Calculated properties

[GGA-PBEsol] intermetallic Rh5Fe (P4/mmm, tetragonal) (remark: not the ground state; doubtful): magnetocrystalline anisotropy (positive for an easy axis) = -0.031 meV/atom, magnetocrystalline anisotropy per volume (positive for an easy axis) = -0.377 MJ/m³
[r²SCAN] lead aluminum zirconium oxide PbAl2ZrO6 (R32, rhombohedral): volume = 10.5 Å³ per atom